[DFT-PBEsol] MoW2Si6 in Fmmm, As replacing Si (next to 1 Mo, 5 Si and 4 W), 1-in-18 replacement (remark: doubtful): energy of substitution = 1.27 eV
[PBE+D3(BJ)] GaIn3Se4 in P3m1, P replacing Se (site 1 of 4), 1-in-16 replacement (remark: doubtful): energy of substitution = 1.65 eV
[r²SCAN+D3(BJ)] MoWS2Se2 in P-6m2, Te replacing Se, 1-in-8 replacement: energy of substitution = 1.01 eV
[DFT-PBEsol] SnSi3Ge4 in Pmm2, As substituting for Ge (next to 2 Si and 2 Sn), 1 in 16: energy of substitution = 0.37 eV
[DFT-PBEsol] Hg2SeTe in P3m1, Al replacing Hg (next to 3 Se and 1 Te), 1-in-18 replacement: energy of substitution = -0.64 eV
[MACE-MPA-0 (machine-learned potential)] Ga7As4Sb3 in R3, N replacing As (site 2 of 2), 1-in-8 replacement: energy of substitution = 1.02 eV
[DFT-r2SCAN] Al5Mo in P6_322, Si replacing Al (site 2 of 3), 1-in-30 replacement: energy of substitution = 0.69 eV
[DFT (LDA)] AlGa2InO6 in R3, Cd replacing In, 1-in-4 replacement: energy of substitution = 3.18 eV